Br1 H2 Hg1 N1 (Pmma, orthorhombic) was studied in rev-vdW-DF2, where its hole effective mass (harmonic mean over directions) equals 0.753 m_e, its G$_H$ equals 9.67 GPa, its E$_{VRH}$ equals 26.30 GPa, its max. Γ phonon freq. (computed cell) equals 3258 cm^-1, its Poisson's ratio from the Hill-averaged bulk and shear moduli equals 0.360 and its longitudinal sound velocity v$_l$ (polycrystalline) equals 2.736 km s⁻¹.

A neutral In interstitial ($\mathrm{In_{i}}$) in Al5 As6 In1 (R3, rhombohedral) (24 atoms per supercell) was studied in r2SCAN meta-GGA (remark: doubtful), where its total spin magnetic moment of the cell equals 0.100 μ_B and its maximum spin magnetic moment on a single atom equals 0.006 μ_B.

Within HSE06 hybrid DFT, a (001)-oriented surface of Bi2 Na1 O6 Ru1 (P2$_1$/c, monoclinic) (4.0-Å-thick slab) (remark: not the ground state) is found to have a maximum spin magnetic moment on a single atom of 1.709 μ_B.

Sb substituting for S in Ag2In2SSe3 (C2) (1 in 4) was studied in HSE06 hybrid DFT (remark: doubtful: it includes the strain energy of another functional's geometry), where its substitution energy equals 1.97 eV.

Al1 O4 W1 (Cmmm, orthorhombic) was studied in SCAN (remark: doubtful: the average over energy may be far from the value at the Fermi level itself, and can even change the other way), where its electronic DOS in a window of about ±0.4 eV centered on the Fermi energy equals 0.165 states/eV per atom.

Within DFT (PBEsol), a sheet of 1T-TiTe2 (P-3m1) (1 layer) (remark: doubtful: it includes the strain energy of another functional's geometry) is found to have a ΔE$_f$ of -0.66 eV atom⁻¹.

Within HSE06 hybrid DFT, a (010)-oriented surface of Ga2 O7 V2 (C2/m, monoclinic) (4.3-Å-thick slab) is found to have a magnetic moment per atom of 0.18 μB per atom.

Within HSE06 hybrid DFT, a (010)-oriented surface of Ba6 Pt1 S5 (C2/m, monoclinic) (6.7-Å-thick slab) is found to have a computed direct band gap of 1.685 eV.

Within r2SCAN meta-GGA, Co substituting for Fe (10-fold site) in Fe6B2Si (Immm) (1 in 24) is found to have an electronic DOS in a window of about ±0.4 eV centered on the Fermi energy of 0.595 states/eV per atom, a spin polarization P close to the Fermi level of -37.16 %, a total spin magnetic moment of the cell of 53.02 μ_B and a maximum spin magnetic moment on a single atom of 2.633 μ_B.

A (010)-oriented surface of Al1 As2 Ga5 P4 (Cm, monoclinic) (17.5-Å-thick slab) was studied in optB88-vdW, where its IP equals 5.33 eV.

Cs2 I6 Th1 (P$\bar{3}$m1, trigonal) was studied in HSE06 hybrid DFT, where its unit-cell edge length a equals 8.622 Å and its c-axis lattice parameter equals 7.155 Å.

Within DFT-LDA, an atomically thin sheet of Hf1 Te6 Ti1 Zr1 (Cm, monoclinic) (2 monolayers) is found to have an electronic DOS in a window of about ±0.2 eV centered on the Fermi energy of 0.342 states/eV per atom.

Within AM05, La on the Nb site ($\mathrm{La_{Nb}}$) in potassium metaniobate (KNbO$_3$) (Pm, monoclinic) (1 in every 6 substituted) is found to have a computed largest energy gap near the Fermi level of 2.495 eV and a computed electronic gap between occupied and empty levels of 0.000 eV.

B5 Ga1 P6 (P3m1, trigonal) was studied in HSE06 hybrid DFT, where its bulk modulus K equals 149 GPa.

Within r2SCAN meta-GGA, Ag2Ga2SO3 (C2) is found to have an electron effective mass m* of 0.19 m_e.

Ni2GeO4 (Fd-3m) was studied in LDA+U, where its maximum spin magnetic moment on a single atom equals 1.715 μ_B. In the lab, it shows an ordered moment of 2.2 μB (cubic, for Ni, 4.2 K).

A neutral Mn vacancy ($\mathrm{V_{Mn}}$) (site 3 of 3) in barium manganese trioxide (BaMnO$_3$) (R3m, rhombohedral) (30 atoms per supercell) was studied in DFT (PBEsol), where its total spin magnetic moment of the cell equals 5 μ_B and its maximum spin magnetic moment on a single atom equals 2.285 μ_B.

Within r2SCAN meta-GGA, Al on the Mg site ($\mathrm{Al_{Mg}}$) in Mg1 O8 Si2 Zn3 (Imm2, orthorhombic) (1 in every 4 substituted) is found to have a unit-cell edge length a of 5.648 Å, a b-axis lattice constant of 5.795 Å, a c-axis lattice parameter of 8.390 Å, a ⟨d$_{NN}$⟩ (dopant site, 4-fold coordination) of 1.827 Å and a change in average atomic volume of 0.415 %.

Within HSE06 hybrid DFT, a (10$\bar{1}$0)-oriented surface of Cu2 Pt3 (P$\bar{3}$m1, trigonal) (9.4-Å-thick slab) is found to have an electronic DOS in a window of about ±0.2 eV centered on the Fermi energy of 0.451 states/eV per atom.

Within B1WC, Cd1 Te2 Zn1 (P3m1, trigonal) is found to have a V/N of 30.8 Å^3/atom.

Ac4 Br3 Ge4 I1 Mg4 (Pm, monoclinic) was studied in rev-vdW-DF2, where its V/N equals 31.4 Å^3/atom.

Within r2SCAN meta-GGA, Al4 Pt1 Ru3 (Pmmm, orthorhombic) is found to have an electronic DOS in a window of about ±0.4 eV centered on the Fermi energy of 0.494 states/eV per atom.

A (100)-oriented surface of Cs1 Cu1 S1 (Cmcm, orthorhombic) (10.5-Å-thick slab) was studied in DFT (PBEsol), where its CBM depth below vacuum equals 1.15 eV.

P on the O site ($\mathrm{P_{O}}$) in modified-fluorite ruthenia (1 in every 32 substituted) was studied in DFT (PBEsol), where its substitution energy equals 2.74 eV.